{"formula": "an interstitial H2 molecule in amorphous InGaZnO4", "xc": "DD-PBE0", "remark": "a learned potential made the glass; not checked against measurements", "standard deviation over sites beside voids of the lowest single-hop barrier (charge 0, H2 moves to another place) [eV]": 0.34}